Calculated properties

Compound & Space group & Case & Method & Remark & Result \\
\hline
rhombohedral Y2SnN & R-3m, no. 166 & neutral vacant nitrogen site, 28-atom simulation cell & r2SCAN & - & density of states within about 0.4 eV of the Fermi level 0.403 states/eV per atom \\
Ba8Ca & I4/mmm & (101) surface, 11.2 Å film & PBEsol & - & surface energy 0.44 J/m² \\
monoclinic Sr6IrRhC6P4N2 & Pm, no. 6 & - & PBEsol+DMFT & - & largest lasting moment of a d shell in the paramagnet 0.027 μB; largest instantaneous moment of a d shell 1.252 μB \\
(0 0 1) tetragonal SrMg4Ag2 surface & P4_2/mnm, no. 136 & slab thickness = 9.1 Å & HSE06 & doubtful: it includes the strain energy of another functional's geometry & surface energy 0.76 J/m² \\
hexagonal ScPtGa & P-6m2, no. 187 & neutral vacant gallium site, 36-atom simulation cell & HSE06 & doubtful: the cells may differ in a second way, such as a distortion that only some of them made, so their differences needn't come from the stated change & density of states within about 0.4 eV of the Fermi level 0.420 states/eV per atom \\
Ba2PdAu6Si & R-3m & neutral Pd-on-Au antisite, 30-atom cell, from the pure elements & WC & doubtful: it includes the strain energy of another functional's geometry & formation energy -0.17 eV \\
(1 0 0) orthorhombic Pu surface & Fddd, no. 70 & slab thickness = 9.6 Å & HSE06 & - & work function 3.05 eV \\
(10-11) rhombohedral Nb6Cr7 surface & R-3m, no. 166 & slab thickness = 12.5 Å & r2SCAN & - & mean distance to the nearest neighbour 2.485 Å; distance between the film's outermost nuclei 11.58 Å; shortest distance between two atoms 2.070 Å \\
InNbO4 & P2/c & Na substituting for In, 1 in 4 & vdW-DF-cx & doubtful: it includes the strain energy of another functional's geometry & substitution energy 3.65 eV \\
triclinic BaIrO5 & P-1, no. 2 & - & r2SCAN+D3(BJ) & - & density of states within about 0.4 eV of the Fermi level 0.565 states/eV per atom \\
(1 0 0) monoclinic Ca2ScCu9 surface & C2/m, no. 12 & slab thickness = 12.2 Å & r2SCAN+D3(BJ)-ATM & - & work function 3.24 eV \\
(1 0 0) tetragonal Mg4PdAl surface & I422, no. 97 & slab thickness = 16.8 Å & HSE06 & doubtful: it includes the strain energy of another functional's geometry & surface energy 0.94 J/m² \\
tetragonal PrCu2Sn2 & P4/nmm, no. 129 & - & PBEsol & - & formation energy -0.41 eV per atom \\
orthorhombic HfCoSi & Pnma, no. 62 & substitutional niobium on the hafnium site, substitution level 1/8 & r2SCAN+SOC & doubtful: it includes the strain energy of another functional's geometry & substitution energy 0.33 eV \\
Pd13Pt2Au18 & P1 & middle pair & MACE-MPA-0 (machine-learned potential) & - & interaction energy of the pair (negative for attraction) 0.181 eV \\
(1 0 0) monoclinic Au2Cu8Ge surface & C2/m, no. 12 & slab thickness = 12.6 Å & HSE06 & doubtful: it includes the strain energy of another functional's geometry & surface energy 1.08 J/m² \\